Formula	Space group	Functional	Harmonic mean of the directional hole effective masses [m_e]	G_Hill [GPa]	VRH-averaged elastic modulus E [GPa]	ν_VRH	Aggregate compressional wave velocity VP [km s⁻¹]
wurtz-stannite AgCd2GaSe4	Pmn21	PBEsol	0.151	16.52	45.07	0.364	3.683